DFT results

crystal, symmetry, case, theory, result
WMo5, P4/mmm, -2.4% uniaxial strain along [001], DFT (PBEsol), avg. transverse strain ε_T 0.634 %
half-Heusler LiMgBi, F-43m, -, revPBE, atomic volume 27.2 Å³ per atom